Calculated properties

Compound	Space group	Functional	Resistivity times mean free path, ρλ (along c) [10⁻¹⁶ Ω m²]
AlB2-type hafnium diboride	P6/mmm	DFT-PBE	22.66